Calculated properties

MoFe14Ge [Cmmm]; r²SCAN; Ge 4p orbital occupancy per atom: 3.4; normalized first moment of the occupied Ge 4p projected density of states about E_F: -4.60 eV
cubic BaZn13 [Fm-3c, No. 226]; r²SCAN; Ba 5p orbital occupancy per atom: 6.0; normalized first moment of the occupied Ba 5p projected density of states about E_F: -13.59 eV; Zn 3d orbital occupancy per atom: 10; normalized first moment of the occupied Zn 3d projected density of states about E_F: -7.97 eV
triclinic C20H20AsF6O4S12 [P-1, No. 2]; r²SCAN+rVV10; C 2p orbital occupancy per atom: 2.5; normalized first moment of the occupied C 2p projected density of states about E_F: -6.65 eV; H 1s orbital occupancy per atom: 0.6; normalized first moment of the occupied H 1s projected density of states about E_F: -6.80 eV; As 4s orbital occupancy per atom: 0.6; normalized first moment of the occupied As 4s projected density of states about E_F: -12.78 eV
rhombohedral V2RhC [R-3m, No. 166]; r²SCAN; V 3d orbital occupancy per atom: 3.8; normalized first moment of the occupied V 3d projected density of states about E_F: -2.84 eV; Rh 4d orbital occupancy per atom: 8.2; normalized first moment of the occupied Rh 4d projected density of states about E_F: -2.93 eV; C 2p orbital occupancy per atom: 3.3; normalized first moment of the occupied C 2p projected density of states about E_F: -4.83 eV
Sc3Co2Ga9 [Immm]; r²SCAN; Sc 3d orbital occupancy per atom: 1.9; normalized first moment of the occupied Sc 3d projected density of states about E_F: -2.16 eV; Co 3d orbital occupancy per atom: 8.0; normalized first moment of the occupied Co 3d projected density of states about E_F: -1.86 eV; Ga 4s orbital occupancy per atom: 1.0; normalized first moment of the occupied Ga 4s projected density of states about E_F: -7.47 eV
rhombohedral CaThCl6 [R-3, No. 148]; r²SCAN+rVV10; Th 6d orbital occupancy per atom: 2.0; Th 5f orbital occupancy per atom: 0.6; VBM-referenced center of mass of the occupied Th 5f partial DOS: -0.73 eV; Cl 3p orbital occupancy per atom: 5.5; VBM-referenced center of mass of the occupied Cl 3p partial DOS: -0.97 eV
orthorhombic Mg2(PO4)Cl [Pna21, No. 33]; r²SCAN; P 3p orbital occupancy per atom: 1.0; VBM-referenced center of mass of the occupied P 3p partial DOS: -5.07 eV; O 2p orbital occupancy per atom: 5.2; VBM-referenced center of mass of the occupied O 2p partial DOS: -2.80 eV; Cl 3p orbital occupancy per atom: 5.8; VBM-referenced center of mass of the occupied Cl 3p partial DOS: -1.11 eV
orthorhombic Ag2HgSiO4 [Fmm2, No. 42]; r²SCAN; O 2p orbital occupancy per atom: 5.2; VBM-referenced center of mass of the occupied O 2p partial DOS: -3.55 eV
hexagonal CeUH2Cl4 [P-6m2, No. 187]; r²SCAN+rVV10; Ce 5d orbital occupancy per atom: 1.6; VBM-referenced center of mass of the occupied Ce 5d partial DOS: -5.12 eV; Ce 4f orbital occupancy per atom: 1.2; VBM-referenced center of mass of the occupied Ce 4f partial DOS: -1.08 eV; U 6d orbital occupancy per atom: 1.7; VBM-referenced center of mass of the occupied U 6d partial DOS: -5.29 eV
trigonal AgMnIrCl6 [P-31c, No. 163]; r²SCAN+U; Ag 4d orbital occupancy per atom: 9.9; VBM-referenced center of mass of the occupied Ag 4d partial DOS: -2.20 eV; Mn 3d orbital occupancy per atom: 5.2; VBM-referenced center of mass of the occupied Mn 3d partial DOS: -3.37 eV; Ir 5d orbital occupancy per atom: 7.4; VBM-referenced center of mass of the occupied Ir 5d partial DOS: -2.26 eV
tetragonal CrIr4CuGa2 [P4/mmm, No. 123]; r²SCAN; Cr 3d orbital occupancy per atom: 4.9; normalized first moment of the occupied Cr 3d projected density of states about E_F: -2.50 eV; Ir 5d orbital occupancy per atom: 8.1; normalized first moment of the occupied Ir 5d projected density of states about E_F: -3.22 eV; Cu 3d orbital occupancy per atom: 9.7; normalized first moment of the occupied Cu 3d projected density of states about E_F: -2.55 eV
Na4U3RuN8 [R-3m]; r²SCAN; N 2p orbital occupancy per atom: 3.8; VBM-referenced center of mass of the occupied N 2p partial DOS: -3.30 eV
hexagonal Nb2V3Ga [P63/mmc, No. 194]; r²SCAN; Ga 4p orbital occupancy per atom: 2.5; normalized first moment of the occupied Ga 4p projected density of states about E_F: -2.86 eV
rhombohedral Ba2Pt6SnB [R-3m, No. 166]; r²SCAN; Sn 5p orbital occupancy per atom: 3.0; normalized first moment of the occupied Sn 5p projected density of states about E_F: -3.67 eV; B 2p orbital occupancy per atom: 2.8; normalized first moment of the occupied B 2p projected density of states about E_F: -4.71 eV
monoclinic Pd3InSb2 [P21/m, No. 11]; r²SCAN; Sb 5s orbital occupancy per atom: 1.7; normalized first moment of the occupied Sb 5s projected density of states about E_F: -9.56 eV; Sb 5p orbital occupancy per atom: 3.2; normalized first moment of the occupied Sb 5p projected density of states about E_F: -3.70 eV
trigonal LiGdCu2P2 [P-3m1, No. 164]; r²SCAN; Gd 5d orbital occupancy per atom: 2.2; Gd 4f orbital occupancy per atom: 7.1; normalized first moment of the occupied Gd 4f projected density of states about E_F: -5.50 eV; Cu 3d orbital occupancy per atom: 9.7; normalized first moment of the occupied Cu 3d projected density of states about E_F: -3.67 eV; P 3p orbital occupancy per atom: 4.2
tetragonal La2Au4ZnGe3 [P-4m2, No. 115]; r²SCAN; La 5d orbital occupancy per atom: 2.2; normalized first moment of the occupied La 5d projected density of states about E_F: -2.60 eV; La 4f orbital occupancy per atom: 0.2; normalized first moment of the occupied La 4f projected density of states about E_F: -1.94 eV; Au 5d orbital occupancy per atom: 9.6; normalized first moment of the occupied Au 5d projected density of states about E_F: -5.25 eV
monoclinic TlAsBr3 [C2/m, No. 12]; r²SCAN+rVV10; Br 4p orbital occupancy per atom: 5.3; VBM-referenced center of mass of the occupied Br 4p partial DOS: -2.42 eV
tetragonal LaAgInGa2 [I-4m2, No. 119]; r²SCAN; Ga 4p orbital occupancy per atom: 2.3; normalized first moment of the occupied Ga 4p projected density of states about E_F: -2.83 eV
tetragonal Y2CrPt3Si4 [P-4m2, No. 115]; r²SCAN; Y 4d orbital occupancy per atom: 2.1; normalized first moment of the occupied Y 4d projected density of states about E_F: -2.89 eV; Cr 3d orbital occupancy per atom: 5.1; normalized first moment of the occupied Cr 3d projected density of states about E_F: -2.17 eV; Pt 5d orbital occupancy per atom: 8.9; normalized first moment of the occupied Pt 5d projected density of states about E_F: -4.71 eV
Ba2AgAu2 [C2/m]; r²SCAN; Ba 5p orbital occupancy per atom: 6.0; normalized first moment of the occupied Ba 5p projected density of states about E_F: -14.23 eV; Ag 4d orbital occupancy per atom: 9.9; normalized first moment of the occupied Ag 4d projected density of states about E_F: -5.00 eV; Au 5d orbital occupancy per atom: 9.8; normalized first moment of the occupied Au 5d projected density of states about E_F: -4.47 eV
orthorhombic CrAl2 [Cmcm, No. 63]; r²SCAN; Cr 3d orbital occupancy per atom: 5.4; normalized first moment of the occupied Cr 3d projected density of states about E_F: -2.05 eV; Al 3p orbital occupancy per atom: 2.2; normalized first moment of the occupied Al 3p projected density of states about E_F: -4.15 eV
monoclinic Ce3CCl5 [C2/c, No. 15]; r²SCAN+U; Ce 5d orbital occupancy per atom: 1.7; Ce 4f orbital occupancy per atom: 1.2; VBM-referenced center of mass of the occupied Ce 4f partial DOS: -0.40 eV; C 2p orbital occupancy per atom: 3.1; VBM-referenced center of mass of the occupied C 2p partial DOS: -1.12 eV; Cl 3p orbital occupancy per atom: 5.4
orthorhombic Ti3RhGe2 [Immm, No. 71]; r²SCAN; Ti 3d orbital occupancy per atom: 2.9; normalized first moment of the occupied Ti 3d projected density of states about E_F: -1.97 eV; Rh 4d orbital occupancy per atom: 8.3; normalized first moment of the occupied Rh 4d projected density of states about E_F: -3.55 eV; Ge 4s orbital occupancy per atom: 1.4; normalized first moment of the occupied Ge 4s projected density of states about E_F: -9.50 eV